{"formula": "baddeleyite-type HfO2", "case": "S–Sn defect pair (SO–SnHf), charge +1, spin 1/2, on the O site with 3 Hf at a mean 2.08 Å, about C1 symmetry, nucleus: O with 2 Hf at 2.08 to 2.09 Å, 1 Sn at 2.22 Å and 1 S at 2.37 Å, 2.37 Å from the atom with the most spin", "xc": "r²SCAN on HSE06 geometries", "remark": "this charge is never the stable one; in a test radical the isotropic part was over 25% off the all-electron value", "isotropic part of the ¹⁷O hyperfine tensor [MHz]": -70.5, "electron–nuclear dipolar coupling constant T for ¹⁷O (A∥ = A_iso + 2T) [MHz]": -55.3}
{"formula": "monoclinic ZrO2", "sg": "P21/c", "case": "Mn on Zr's site, charge +2, spin 1/2, about C1 symmetry, nucleus: O with 1 Mn at 1.87 Å and 2 Zr at 2.10 Å, 1.87 Å from the atom with the most spin", "xc": "r²SCAN on HSE06 geometries", "remark": "the ground state is unsure; may be spin-contaminated; in a test radical the isotropic part was over 25% off the all-electron value", "isotropic part of the ¹⁷O hyperfine tensor [MHz]": -1.17, "electron–nuclear dipolar coupling constant T for ¹⁷O (A∥ = A_iso + 2T) [MHz]": 10.8}